Calculated properties

| crystal | space group | method | cell volume per atom [Å3/atom] |
|---|---|---|---|
| C10H12Co2N2O10 | P21/c | r²SCAN+rVV10 | 9.8 |
| cerium manganese nitride (Ce3Mn2N6) | I4/mmm | DFT-r2SCAN | 12.4 |
| cobalt chromium nitride (CoCrN2) | I-42d | DFT-r2SCAN | 10.4 |
| Ta-Nb-Pt compound TaNb12Pt3 | Pmmm | DFT-r2SCAN | 17.6 |
| orthorhombic perovskite strontium plutonate | - | r²SCAN+U | 15.7 |
| YMg14Cu | Amm2 | DFT-r2SCAN | 22.5 |
| RhTaO4 | Cmmm | DFT-r2SCAN | 11.2 |
| Zr4As3P | P-3m1 | DFT-r2SCAN | 20.0 |
| Sc-Rh-Ag-In compound Sc4RhAg2In | R-3m | DFT-r2SCAN | 19.6 |
| Rh-Ir compound Rh2Ir | P-3m1 | DFT-r2SCAN | 13.9 |
| cesium lead gallium selenide (CsPbGaSe3) | Cmcm | r²SCAN+rVV10 | 32.5 |
| sodium lanthanum actinium selenide (Na4La3AcSe8) | R-3m | r²SCAN+rVV10 | 28.5 |